{"compound": "the aqueous cleavage of the Si-O bond of Si(OSiH3)(CH3)2-OSiH3 (a cluster model of a low-k organosilicate) by H3PO4 with H3O⁺", "system": "3 further explicit waters, etchant at 1 mol/L, its parts already together, associative path", "method": "ωB97M-V/SMD//B3LYP-D4", "remark": "this method missed its lab check; the change with temperature is unreliable", "maximum Gibbs energy rise from the reactants or any minimum to a later transition state at 80 °C [kJ/mol]": 91.9, "log10(k_Eyring/s⁻¹) per bond at 80 °C with 1 mol/L pre-associated etchant": -0.7, "maximum Gibbs energy rise from the reactants or any minimum to a later transition state at 160 °C [kJ/mol]": 107.7, "log10(k_Eyring/s⁻¹) per bond at 160 °C with 1 mol/L pre-associated etchant": 0.0}
{"compound": "Si-H bond oxidation by H2O2 with NH3 in aqueous solution, SiH2(GeH3)-H cluster model of SiGe", "system": "multi-step oxidation pathway, 3 extra explicit waters, 1 mol L⁻¹ pre-associated etchant", "method": "ωB97M-V/SMD//B3LYP-D4", "remark": "this method missed its lab check; the change with temperature is unreliable", "maximum Gibbs energy rise from the reactants or any minimum to a later transition state at 80 °C [kJ/mol]": 123.2, "log10(k_Eyring/s⁻¹) per bond at 80 °C with 1 mol/L pre-associated etchant": -5.4}
{"compound": "aqueous oxidation of the Si-Si bond of Si(OH)-Si at a corner of a ten-atom cage cut from silicon and capped with H, as on a (111) face (a cluster model of silicon) by H2O2 with F⁻", "system": "multi-step oxidation pathway, 3 extra explicit waters, 1 mol L⁻¹ pre-associated etchant", "method": "ωB97M-V/SMD//B3LYP-D4", "remark": "this method missed its lab check; the change with temperature is unreliable", "maximum Gibbs energy rise from the reactants or any minimum to a later transition state at 80 °C [kJ/mol]": 84.3, "log10(k_Eyring/s⁻¹) per bond at 80 °C with 1 mol/L pre-associated etchant": 0.4}
{"compound": "oxidation of the Ge–Ge bond in the germanium cluster model Ge(OH)3–GeH3 by ClO⁻ in aqueous solution", "system": "oxidation in a single elementary step, 1 molar etchant, 3 more waters included explicitly", "method": "ωB97M-V/SMD//B3LYP-D4", "remark": "this method missed its lab check; the change with temperature is unreliable; only the oxidant's O transfer was searched, and its Cl transfer may be much faster; ωB97M-V's barriers for Ge and SiGe are far above those from measured etch rates", "maximum Gibbs energy rise from the reactants or any minimum to a later transition state at 80 °C [kJ/mol]": 92.0, "per-bond log10 TST rate (rate in s⁻¹) for 1 M etchant at T = 80 °C": -0.7}
{"compound": "attack of HF in water that breaks the Si-Si bond of Si(OH)3-Si(SiH3)(GeH3)2 (a model cluster for SiGe)", "system": "extra explicit waters: 3, etchant: 1 M, mechanism: associative", "method": "ωB97M-V/SMD//B3LYP-D4", "remark": "this method missed its lab check; the change with temperature is unreliable", "maximum Gibbs energy rise from the reactants or any minimum to a later transition state at 80 °C [kJ/mol]": 65.2, "per-bond log10 TST rate (rate in s⁻¹) for 1 M etchant at T = 80 °C": 3.2}
{"compound": "the aqueous cleavage of the Nb-O bond of NbO(OH)2-ONbO(OH)2 (a cluster model of Nb2O5) by H2O2 (keeping its O-O bond)", "system": "3 further explicit waters, etchant at 1 mol/L, a path on which the metal first binds the new group", "method": "ωB97M-V/SMD//B3LYP-D4", "remark": "this method missed its lab check; the change with temperature is unreliable; another path, with a much lower barrier, may be taken instead; rough, as its top isn't a saddle; the metal has fewer neighbors than in many solids, so may react far more easily than its film; the metal may hold too few waters; ωB97M-V's barriers on metals are below measured ones; forms with a further bridge, which can be much lower, were left out", "maximum Gibbs energy rise from the reactants or any minimum to a later transition state at 80 °C [kJ/mol]": 36.5, "per-bond log10 TST rate (rate in s⁻¹) for 1 M etchant at T = 80 °C": 7.5}
{"compound": "the aqueous cleavage of the Hf-O bond of HfF3-OSi(OH)3 (a cluster model of a silicate of Hf) by water", "system": "3 further explicit waters, in pure water, hydrolysis", "method": "ωB97M-V/SMD//B3LYP-D4", "remark": "this method missed its lab check; the change with temperature is unreliable; the metal has fewer neighbors than in many solids, so may react far more easily than its film; the metal may hold too few waters; ωB97M-V's barriers on metals are below measured ones; forms with a further bridge, which can be much lower, were left out", "maximum Gibbs energy rise from the reactants or any minimum to a later transition state at 80 °C [kJ/mol]": 59.1, "lg(k/s⁻¹) per bond from Eyring theory in pure H2O at 80 °C": 4.1, "maximum Gibbs energy rise from the reactants or any minimum to a later transition state at 160 °C [kJ/mol]": 60.3, "lg(k/s⁻¹) per bond from Eyring theory in pure H2O at 160 °C": 5.7}
{"compound": "Sn-N bond-breaking reaction in wet etching of an oxidized tin nitride surface (modeled as the cluster SnF3-NHSn(OH)3) by aqueous HCl", "system": "3 additional explicit water molecules, 1 M preassociated etchant, incoming ligand binds to the metal first", "method": "ωB97M-V/SMD//B3LYP-D4", "remark": "this method missed its lab check; the change with temperature is unreliable; rough, as its top isn't a saddle; the metal has fewer neighbors than in many solids, so may react far more easily than its film; the metal may hold too few waters; ωB97M-V's barriers on metals are below measured ones; forms with a further bridge, which can be much lower, were left out", "maximum Gibbs energy rise from the reactants or any minimum to a later transition state at 80 °C [kJ/mol]": 96.9, "log10(k_Eyring/s⁻¹) per bond at 80 °C with 1 mol/L pre-associated etchant": -1.5}